Computed values

According to a mean-field microkinetic model on RPBE//rev-vdW-DF2 (worse than guessing on published processes), thermal ALD of Ir on Ir(111) from Ir(Me-amd)(CO)2, then AlH3(N(CH3)3) (doses: 10 Pa for 2 s then 100 Pa for 10 s, with 5 s purges, Me-amd: N,N'-dimethylacetamidinate) (remark: this model missed its lab check; the model has no sink for the precursor's carbon, so any that stays limits growth; the cycles deposit an excess of the co-reactant's metal, off the film's composition, with solid AlN favoured; the co-reactant alone keeps depositing its own metal) has a net Ir growth per cycle at 300 °C of 2.4 atoms/nm².
At the ωB97M-V//ωB97X-D3(BJ) level, the gas-phase dissociation SiH2(thf)⁻ (in loosely held pieces) → SiH2⁻ + THF (thf: tetrahydrofuran) (remark: not checked against measurements) shows an E_diss at 0 K of 0.29 eV.
According to B2GP-PLYP-D3(BJ)//ωB97X-D3(BJ), the gas-phase dissociative electron attachment e⁻ + PEt3 → PEt2⁻ + C2H5 (remark: not checked against measurements) has a thermochemical threshold at 0 K of 2.23 eV.
According to r2SCAN + Landauer transport, Sn occupying Ru sites at a symmetric tilt boundary in CsCl-type RuAl (Σ = 5, boundary plane (310), tilt axis [001]) (with 3.55 solute atoms per square nanometre) (remark: this method missed its lab check on pure metals' clean boundaries; may not be converged) has an increase in resistance-area product over the clean boundary of 0.13 fΩ m², a resistance–area product (RA) of 2.52 fΩ m², an average reflection probability R of 76.7 % and an areal Landauer conductance of 0.3041 ×10¹⁵ S/m².
According to r2SCAN + SOC, SrSn4 (space group Cmcm) (r2SCAN structure, axes a < c < b) has a product of bulk resistivity and electron mean free path for current along a, with constant mean free path of 12.7 ×10⁻¹⁶ Ω m², a product of bulk resistivity and electron mean free path for current along b, with constant mean free path of 17.6 ×10⁻¹⁶ Ω m², a ρ₀λ product along c (constant mean free path approximation) of 19.5 ×10⁻¹⁶ Ω m² and a product of bulk resistivity and electron mean free path ρ_0λ (constant λ, conductivity averaged over directions) of 16.1 ×10⁻¹⁶ Ω m².
According to HSE06 on r2SCAN geometries, a Ga atom (bonded to 4 O at 1.77 to 1.93 Å) in amorphous Ga-Zn mixed oxide with a molar Ga-to-Zn ratio of 1:5 (defect-free quenched configuration #2) (remark: such values missed their lab check; a learned potential made the glass; the sign means little, as η is near 1) has a ⁷¹Ga C_Q of 29.3 MHz.
At the rev-vdW-DF2 level, a 5-layer stack of BN in Ab Ca Bc Cb Ba stacking (anion positions in capital letters, lowest atomic plane first) (remark: not checked against measurements) shows an interlayer distance between the facing atomic planes of layers 1 and 2 from the bottom of 3.272 angstrom, an interlayer distance between the facing atomic planes of layers 2 and 3 from the bottom of 3.258 angstrom, an interlayer distance between the facing atomic planes of layers 3 and 4 from the bottom of 3.271 angstrom and an interlayer distance between the facing atomic planes of layers 4 and 5 from the bottom of 3.269 angstrom.
At the ωB97M-V//ωB97X-D3(BJ) level, the dissociation of Ru(CO)₂(PF₃)⁺ into Ru(CO)(PF₃)⁺ and CO in the gas phase (remark: not checked against measurements; far from the other functionals) shows an E_diss at 0 K of 1.60 eV.
According to harmonic transition-state theory on optB88-vdW//rev-vdW-DF2, Ru(0001): AlH₂(N(CH₃)₃)* -> AlH(N(CH₃)₃)* + H* (remark: the same calculation in rev-vdW-DF2 missed its lab check on barriers) has a log10 k_f(200 °C) in s⁻¹ of 12.6, a log10 k_f(300 °C) in s⁻¹ of 12.8, a log10 k_f(400 °C) in s⁻¹ of 12.9 and a log₁₀(k_−1/s⁻¹), reverse step, per site with θ = 1 for each reacting adsorbate, T = 300 °C of 12.6.
According to r²SCAN, the Al adatom on Al/Nb-terminated D022 Al3Nb(112) (bulk-truncated surface) (remark: not checked against measurements; uses lower magnetic states in which it wasn't relaxed) has a Vineyard attempt frequency along [11-1] of 6.6 THz and an imaginary frequency of the transition state for diffusion along [11-1] (absolute value) of 1.8 THz.
According to HISS, V_O with 2 added F near the a-Al₂O₃/a-In₃GaZn₂O₈ interface (z = 0.4 Å into amorphous Al₂O₃, with z = 0 at interface 2) (remark: one site in one model; shallow levels aren't counted; includes a wider rearrangement of the stack) has a Fermi-level-independent charge state in the band gap of amorphous In₃GaZn₂O₈ of 0.00 e.
At the DD-PBE0 on HSE06 geometries level, the vacancy-vacancy pair (VN–VGa) in GaN (charge +3, spin 3/2, about Cs symmetry, nucleus: Ga with 4 N at 1.94 to 1.95 Å, 3.51 Å from the atom with the most spin, mean of 2 alike) (remark: a state with opposed spins is lower; the ground state is unsure; the sign means little, as η is near 1) shows a ⁶⁹Ga nuclear quadrupole coupling eQV_zz/h of 2.21 MHz.
According to r²SCAN, H at an interstitial site in amorphous Ga-Zn oxide (Ga:Zn = 1:2 at. ratio) (O-Ga1Zn3 sites, averaged) (remark: a learned potential made the glass; not checked against measurements) has an energy referenced to the average over O sites, charge +1 of 0.08 eV.
At the ωB97M-V/SMD//B3LYP-D4 with no outer waters level, the conversion of aqueous [Co(H₂O)₆]²⁺ to [Co(CHO₂)(H₂O)₅]⁺ by uptake of CHO₂⁻ and loss of H₂O (ligand, in any protonation state: formate) (remark: this method missed its lab check; the method's mean absolute error on like measurements is 8.1 log units) shows a log10 of the association constant at 25 °C of 6.2 and a Δ_rG⦵(25 °C) of -35.5 kJ/mol.
At the ωB97M(2)//PBE0-D3(BJ) level, the gas-phase reaction WHCl4 → WCl3 + HCl (remark: not checked against measurements; the products need a change of spin) shows a ΔH‡ (298 K), one step of 178.4 kJ/mol.
At the r2SCAN+rVV10//rev-vdW-DF2 level, AlH₂(N(CH₃)₃)* on Mo(110) (remark: the same calculation in rev-vdW-DF2 missed its lab check; some starts fell apart, so it may be short-lived) shows a ΔE_f [Al(s), CH₄(g), NH₃(g), H₂(g) reference] of -0.37 eV.
At the r2SCAN+rVV10 level, SiH3(NMe2) adsorbed on amorphous HfO2 with 6.7 OH per nm² (0.84 intact molecules per nm²) (remark: one small patch, and a learned potential made the glass) shows an adsorbate net charge from Bader analysis of 0.03 e and a vacuum level shift ΔE_vac due to adsorption of -0.24 eV.
According to HSE06, a near-interface V_As at the cation-terminated In₀.₅Ga₀.₅As(001)/Al₂O₃ interface (within the In₀.₅Ga₀.₅As layer, 4.8 Å from its lower (001) face (cation-terminated) adjoining Al₂O₃ at interface 2, first shell 2 Ga + 2 In) (remark: one site in one model; includes a wider rearrangement of the stack; this method missed its lab check) has a U_eff (q = -1) of 0.69 eV.
At the r²SCAN level, Co impurity in Mo₂C (space group Pbcn, No. 60) (rich limits from the elemental reference phases or the onset of spontaneous vacancy formation, neglecting secondary compound phases) (remark: this method missed its lab check; this route is in doubt) shows a Q (V_Mo mechanism, equilibrium, Mo-rich, from the most stable site) of 4.85 eV and an equilibrium E_a for Mo-vacancy-assisted diffusion from the ground-state site, C-rich of 4.60 eV.
At the RPBE on rescaled rev-vdW-DF2 geometries level, Si in place of one Ru atom 0.2 Å below the Ru/Si-terminated CsCl-type RuSi(110) surface (remark: the same calculation in rev-vdW-DF2 missed its lab check on pure metals) shows a formation energy of substitutional Si on the Ru site (referenced to the elemental solids) of 1.74 eV and a segregation energy relative to the equivalent site 4.2 Å below the surface (negative if this site is favored) of -1.60 eV.
At the r²SCAN level, a Si dangling bond (backed by two N and one O) near the interface of Si2N2O on Si(001) (3.4 Å into the amorphous Si2N2O from interface 2, total charge 0, reaction: Si• + H2O → Si-OH + H) (remark: one path at one site in one model; the bonds that change differ from those named; the released atom ends up bonded, not free; only H's modes are counted; not checked against measurements) shows a zero-point energy of the transition state minus that of the reactant state, with hydrogen of -0.231 eV, a zero-point vibrational energy (ZPVE) correction to the forward barrier height, deuterium case of -0.164 eV, a zero-point vibrational energy correction to the reverse activation barrier, ordinary hydrogen (¹H) of -0.102 eV, a zero-point energy correction to the reverse barrier for deuterium of -0.072 eV, a reaction ZPE change, products minus reactants, with ¹H of -0.129 eV and a ΔE_ZPE (reaction, D) of -0.092 eV.
According to B2GP-PLYP-D3(BJ)//ωB97X-D3(BJ), the gas-phase ion-pair formation e⁻ + Ca(allyl)2 → Ca(allyl)⁺ + allyl⁻ + e⁻ (remark: not checked against measurements) has a thermochemical threshold at 0 K of 7.36 eV.
At the rev-vdW-DF2//r2SCAN+rVV10 level, AlMe3 adsorbed on bare β-Si3N4(10-10) (coverage 0.76 per nm², reacted: split into AlCH3 (on N) and 2 × CH3 (on Si), 2 Al-C bonds opened) (remark: not checked against measurements) shows a reactive adsorption energy (against half a free Al2Me6 molecule) of -7.41 eV.
At the rev-vdW-DF2 level, solid Fe(tmeda)(hfac)2 (molecular crystal, space group P21/c, Z = 4 in the primitive cell) (remark: this method missed its lab check on differences between like compounds; this functional's sublimation energies depend on the pseudopotentials) shows a static sublimation energy without vibrational contributions of 131.7 kJ/mol, a sublimation enthalpy at 298 K from the static energy with a −2RT correction of 126.7 kJ/mol, a crystal dissociation energy into unrelaxed monomers of 140.9 kJ/mol and a molecular relaxation energy (gas-phase minimum minus isolated molecule at its crystal geometry) of -9.2 kJ/mol.
At the B2GP-PLYP-D3(BJ)//ωB97X-D3(BJ) level, gaseous BI (name: boron monoiodide) shows a first vertical ionization energy of 9.25 eV and an IE_ad of 9.04 eV.
According to harmonic transition-state theory on RPBE//rev-vdW-DF2, the step in which adsorbed TiCl₂ and adsorbed H react to give adsorbed TiCl and adsorbed HCl on N/Ti-terminated TiN(100) (remark: the saddle is only one stage's, and another may be higher; freeing the products takes more than this barrier; DFT didn't follow the whole path; a reactant or product has no intact minimum) has a common logarithm of the rate constant of the forward reaction in s⁻¹ per site, at 200 °C and unit coverages of -12.2, a common logarithm of the rate constant of the forward reaction in s⁻¹ per site, at 300 °C and unit coverages of -7.5 and a common logarithm of the rate constant of the forward reaction in s⁻¹ per site, at 400 °C and unit coverages of -4.2.
At the PBEsol on r2SCAN+rVV10 geometries level, a (001)-oriented SrRuO₃/P4mm-BaTiO₃/SrRuO₃ heterostructure with RuO₂-terminated electrodes under short-circuit boundary conditions (ferroelectric thickness 17 cation layers, BaO terminal planes, -3% strain along both in-plane axes, cubic perovskite SrRuO₃ contacts strained to match the film, ideally abrupt interfaces, one domain) (remark: the same calculation in HSE06 missed its lab check; sensitive to the k-mesh; sensitive to spin; carriers spilled into the film in r2SCAN+rVV10, so barriers and fields reflect a pinned band edge, not the interface) shows an electron Schottky barrier height with polarization pointing away from the interface of 0.96 eV, an electron Schottky barrier height with polarization pointing toward the interface of -0.28 eV, a hole Schottky barrier height with polarization pointing away from the interface of 0.90 eV and a p-type SBH (polarization into the interface) of 2.15 eV.
According to r2SCAN+rVV10, the polar Pca2₁ phase of ZrO₂ with 3.12 cat.% Ca and 6.25 cat.% Ta (0 GPa, one Zr₂₉Ta₂CaO₆₄ quasirandom supercell, spatially uniform +P to −P switching, cross-plane oxygen motion through Pbcm) has a saddle-point volume per cation site of 33.05 Å3 and a calculated band gap E_g (at the transition state) of 4.2 eV.
According to LAK on r2SCAN geometries, a Zn atom (bonded to 4 O at 1.96 to 2.01 Å) in reduced-density amorphous InGaZnO₄ (ρ = 5.24 g cm⁻³) (defect-free quenched configuration #8) (remark: such values missed their lab check; a learned potential made the glass) has a ⁶⁷Zn C_Q of 23.4 MHz.
At the DD-PBE0 on HSE06 geometries level, O on C's site next to O on C's site in 4H-SiC (space group P63mc) (4H polytype, charge +1, spin 1/2, on the hexagonal site of C and the hexagonal site of C, about C1 symmetry, nucleus: O with 3 Si at 1.81 to 1.87 Å, part of the defect, 3.91 Å from the atom with the most spin) (remark: this charge is never the stable one) shows an isotropic ¹⁷O hyperfine constant A_iso of -0.52 MHz, an anisotropic ¹⁷O hyperfine coupling constant b (A∥ = a + 2b) of -0.65 MHz, a ¹⁷O NQCC of 6.59 MHz and a local spin population from Voronoi analysis of 0.005 electrons.
According to r2SCAN+rVV10, Ni-alloyed Cu(111), with a top-layer Ni fraction of 0.25 (remark: the added element's arrangement is assumed) has a work function Φ of 5.0 eV.
At the r2SCAN+rVV10 level, the reaction Si-CH3 + H2O → Si-OH + CH4 of one molecule with one Si-CH3 bond in hydrogenated amorphous silicon carbonitride (SiCN:H) with 39% H (modelled as Si36N22C28H54) (at one 1.85 Å bond picked for a low product, with the attacked Si bonded to 2 N and 2 C, and the leaving C to 3 H and 1 Si at angles of 108°, 110° and 114° to the bond) (remark: barely checked against measurements; the glass is a bond-switching model; probably about 0.2 eV too low, to judge by coupled cluster on molecules) shows a relative TS energy ΔE_TS (w.r.t. the gas-phase reactant and guest-free glass) of 2.50 eV and a ΔE‡ relative to the molecule's lowest minimum beside the bond of 2.96 eV.